Computed values

| Compound | Symmetry | System | Method | Remark | Conduction band minimum below the vacuum level [eV] |
|---|---|---|---|---|---|
| SnGeSb4Se8 | Cm | sheet, 1 layer | PBE+D3(BJ) | doubtful | 4.72 |
| InGaS2 | - | sheet | HSE06@PBE | - | 3.92 |
| ScAlN2 | P4/mmm | (1 1 0) slab, 8.6 Å film | LDA | - | 2.68 |
| silver selenide (Ag2Se) | Cmcm | (0 1 0) slab, 3.9 Å film | GGA-PBE | - | 3.66 |
| potassium hexafluorobromate (KBrF6) | R-3 | (11-20) slab, 3.8 Å film | HSE06@PBE | - | 4.16 |
| PbSnBr4 | C2/m | sheet, 1 layer | rev-vdW-DF2 | - | 4.42 |
| SnPtS4 | - | sheet | GGA-PBEsol | - | 4.86 |
| BiSb3Se3Te3 | - | sheet | HSE06 | doubtful | 4.17 |
| In2AlAsSb2 | P3m1 | (11-20) slab, 4.4 Å film | GGA-PBE | - | 3.46 |
| Ga3AlAs2P2 | Cm | (0 1 0) slab, 3.9 Å film | HSE06@PBE | - | 3.41 |
| MgCd2C3N6 | C2/m | (0 1 0) slab, 15.5 Å film | r²SCAN | - | 2.43 |
| Zn2SeTe | R3m | (11-20) surface, 8.4 Å film | LDA | - | 3.68 |